First-principles data

We ran HSE06 (relaxed in HSE06) on vacant O site in low-density amorphous InGaZnO4 (mass density 5.24 g/cm³) (168-atom supercell, sample 5) (remark: a learned potential made the glass; not checked against measurements; the RPA puts such levels lower in energy; corrected for the glass's own relaxation) and found that its transition level below conduction band (+2/0, between each charge's most stable site) is -0.19 eV.

When one N atom replacing one O atom in amorphous In-Ga-Zn oxide (In:Ga:Zn atomic ratio 3:2:1) (O site, original bond lengths Ga–O 1.88 Å, Zn–O 1.98 Å, In–O 2.36 and 2.58 Å) is calculated with HSE06 (remark: a learned potential made the glass; not checked against measurements, and a related check on crystals missed; the RPA puts such levels lower in energy; one site in one model), the transition level below conduction band (+1/-1) is 0.96 eV.

We ran HSE06 on interstitial H in a non-crystalline In-Ga-Zn mixed oxide (In:Ga:Zn = 3:1:2 by moles of metal) (mean over samples) (remark: a learned potential made the glass; not checked against measurements; the RPA puts such levels lower in energy; some of its traps are shallow in r2SCAN, and may ionise in a larger cell) and found that its transition level below conduction band (+1/-1, between each charge's most stable site) is -0.84 eV.

When oxygen vacancy in amorphous In–Ga–Zn–O (In:Ga:Zn = 3:1:1) (168-atom supercell, sample 8) is calculated with DD-PBE0 (remark: a learned potential made the glass; not checked against measurements), the transition level below conduction band (+2/0, between each charge's most stable site) is -0.35 eV.

We ran r2SCAN on one N atom replacing one O atom in amorphous In-Ga-Zn oxide (In:Ga:Zn atomic ratio 1:4:1) (O site originally coordinated by three Ga atoms at 1.81, 1.93 and 1.94 Å) (remark: a learned potential made the glass; not checked against measurements, and a related check on crystals missed; a single hole may be bound too weakly; one site in one model) and found that its transition level below conduction band (+1/0) is 1.03 eV and its transition level above valence band (+1/0) is 1.05 eV.

When F on O's site in amorphous In-Ga-Zn oxide (In:Ga:Zn = 2:1:3) (at an O site originally bonded to Zn at 1.85 Å, Zn at 2.10 Å, In at 2.15 Å) is calculated with HSE06 (remark: a learned potential made the glass; not checked against measurements; one site in one model; includes a lasting rearrangement of the glass), the transition level below conduction band (+1/-1) is -1.21 eV.

We ran HISS on one N atom replacing one O atom in amorphous In-Ga-Zn oxide (In:Ga:Zn atomic ratio 10:1:1) (O site originally coordinated by three In atoms at 2.01, 2.12 and 2.14 Å) (remark: a learned potential made the glass; not checked against measurements, and a related check on crystals missed; a single hole may be bound too weakly; one site in one model) and found that its transition level below conduction band (+1/0) is 1.13 eV, its transition level below conduction band (0/-1) is 0.56 eV, its transition level above valence band (+1/0) is 1.85 eV and its transition level above valence band (0/-1) is 2.42 eV.

When an O vacancy in amorphous Ga-Zn oxide (Ga:Zn = 1:2) (mean over samples) is calculated with HSE06 (remark: a learned potential made the glass; not checked against measurements; the RPA puts such levels lower in energy), the transition level below conduction band (+2/0, between each charge's most stable site) is 0.14 eV.

When interstitial O2 in a-InGaZnO with In:Ga:Zn = 5:1:6 (site beside a cavity, triplet O2 when q = 0, metal-bonded through only one O, O–In bond length 2.60 Å) is calculated with HSE06 (remark: a learned potential made the glass; not checked against measurements, and a related check on crystals missed; one site in one model), the transition level below conduction band (0/-2) is 0.43 eV, the transition level below conduction band (0/-1) is 0.66 eV and the transition level below conduction band (-1/-2) is 0.19 eV.

When zinc–nitrogen-vacancy complex, with zinc on the boron sublattice, in a free-standing hexagonal BN monolayer is calculated with r2SCAN+rVV10 (remark: the conduction band edge is a weakly bound state; such values missed their lab check), the transition level below conduction band (0/-1) is 0.98 eV.

When one N atom replacing one O atom in amorphous In-Ga-Zn oxide (In:Ga:Zn atomic ratio 1:1:4) (O site originally coordinated by three Zn at 1.91, 1.95 and 1.96 Å and one In at 2.18 Å) is calculated with DD-PBE0 (remark: a learned potential made the glass; not checked against measurements, and a related check on crystals missed; a single hole may be bound too weakly; one site in one model), the transition level below conduction band (+1/0) is 1.52 eV, the transition level below conduction band (0/-1) is 0.93 eV, the transition level above valence band (+1/0) is 1.77 eV and the transition level above valence band (0/-1) is 2.36 eV.

We ran HSE06 on one F atom replacing one O atom in amorphous In-Ga-Zn oxide (In:Ga:Zn atomic ratio 1:1:2) (O site with Ga–O = 1.90 Å, Zn–O = 2.08, 2.25 Å and In–O = 2.09 Å before defect formation) (remark: a learned potential made the glass; not checked against measurements; one site in one model; the ion has left its site, so it's more like an interstitial near a neutral vacancy; includes a lasting rearrangement of the glass) and found that its transition level below conduction band (+1/-1) is -0.23 eV.